DFT results

When the (0001) face of TbAuGe (P63mc) (outermost layer a half layer of Tb, subsurface Au) is calculated with r²SCAN, the work function Φ is 2.41 eV.

We ran r2SCAN with HSE06 band edges on V_In in ordered In0.125Ga0.875As (F-43m) and found that its no. of unpaired electrons for defect charge -2 is 1 and its no. of unpaired electrons for defect charge -3 is 0.00.